Computed values

Task: estimate the MACE-MPA-0 (machine-learned potential) result for Mo3Pt4Co (Cmm2).
Answer: average volume per atom 15.0 Å^3/atom

Task: estimate the rMGGAC result for C6H12N2Te4 (P-1).
Answer: conduction-band effective mass 2.00 m0

Q: What does DFT (PBEsol) give for Cs2KCoC6N6 (Fm-3m)?
A: The formation energy per atom is -0.14 eV atom⁻¹.

Task: estimate the mBEEF result for BaSr3O4 (Cmmm).
Answer: average volume per atom 18.5 Å^3/atom

Q: What does r2SCAN meta-GGA give for Ca2Al3Ga5 (P2)?
A: The density of electronic states g(E) within roughly 0.2 eV on either side of the Fermi level is 0.166 states/eV per atom.

Task: estimate the DFT (PBEsol) result for Zn2Cd2S2SeTe (Ama2) (remark: doubtful: the gap is so narrow that the bands may be inverted).
Answer: directionally averaged hole effective mass (harmonic mean) 0.181 m0

Q: What does TASK give for Cd5S3Te2 (Imm2) ((010) biaxial strain, ε = +1.5%)?
A: The calculated band gap is 1.60 eV.
As measured, CdS0.6Te0.4 (alloy) has an optical gap of 1.54 eV (film, direct allowed transition, Tauc plot).

Task: estimate the HSE06 hybrid DFT result for MgCd2HgS4 (I-42m).
Answer: calculated band gap 2.22 eV

Task: estimate the r2SCAN meta-GGA result for Y2Co2CIn2 (C2/m) (pressurized to 2.5 GPa).
Answer: lattice parameter along the a axis 11.20 Å, b 3.879 Å, lattice parameter c 7.342 Å, mass density 7.005 g/cm3, average distance from each atom to its closest neighbor 2.204 Å and shortest Co–neighbor distance in the first coordination shell 1.753 Å

Q: What does WC give for BaSrCa4P2Bi2 (I4mm) (remark: doubtful: it includes the strain energy of another functional's geometry)?
A: The formation energy per atom is -0.99 eV atom⁻¹.

Q: What does rVV10 give for Si2HCl5 (P21/c) (+3.6% uniaxial strain along [001])?
A: The average volume per atom is 25.9 Å^3/atom.

Task: estimate the BEEF-vdW result for K4AuI2Cl (P-1) (remark: doubtful: it includes the strain energy of another functional's geometry).
Answer: formation energy per atom -1.47 eV atom⁻¹